Computed values

DFT-r2SCAN predicts that La4GeSi3 [Pmm2] has a product of resistivity and electron mean free path along the least favourable axis of 61.5 ×10⁻¹⁶ Ω m² and a spin polarization of the current of 1 %.

DFT-r2SCAN predicts that SrMg₅Pt₂ [Immm, orthorhombic] has a product of resistivity and electron mean free path along the least favourable axis of 14.2 ×10⁻¹⁶ Ω m².